{"formula": "wurtzite GaN alloyed with Li and Ta at 12.5% and 12.5% of the cation sites, respectively", "case": "zero external stress, random alloy modelled by one Ga36Li6Ta6N48 SQS, no domain walls", "xc": "LDA", "remark": "not checked against measurements; the gap is narrow, which makes responses unsure; functionals disagree widely", "piezoelectric coefficient e33 [C m⁻²]": -0.08}
{"formula": "Cp adsorbed on Al/Rh-terminated RhAl(110)", "xc": "r2SCAN+rVV10//rev-vdW-DF2", "remark": "the same calculation in rev-vdW-DF2 missed its lab check", "ΔE_form (ref. CH4(g) and H2(g)) [eV]": 5.49}
{"formula": "Pca2_1 HfO2 (111) slab in vacuum (5 cation layers)", "case": "polar along c, each face carrying 1 HCl per 45 Å² surface cell", "xc": "LDA on r2SCAN+rVV10 geometries", "remark": "not checked against measurements; includes the effect of the field from its faces' net charge", "surface excess energy per unit area relative to the parent crystal and gaseous HCl at 0 K, averaged over both sides [J m⁻²]": 0.908, "formation energy relative to monoclinic P21/c bulk and gas-phase HCl at 0 K [meV per cation]": 303.2, "binding energy per adsorbed HCl relative to the pristine film (negative for favorable binding) [eV]": -2.132}
{"formula": "amorphous Al2O3 surface bearing 7.2 OH groups per nm²", "case": "reaction [C6H5N]H* + AlMe2(OiPr) → [C6H5N]AlMe(OiPr)* + CH4 (AlMe2(OiPr) = isopropoxodimethylaluminium) at a full inhibitor layer of aniline (bound by aniline + OH* → C6H6N* + H2O; 4.5 per nm²), less one molecule per cell,, 1.11 nm² supercell, gas pressure 10 Pa", "xc": "transition-state theory on r2SCAN+rVV10", "remark": "not checked against measurements; one patch of a glass that a learned potential made; the slab has a lower form; with estimated vibrations", "log10 of the frequency factor for reaction of the adsorbed molecule in s⁻¹ at 250 °C": 13.1, "base-10 logarithm of the unimolecular rate constant from the adsorbed state in s⁻¹ at 250 °C": 3.6}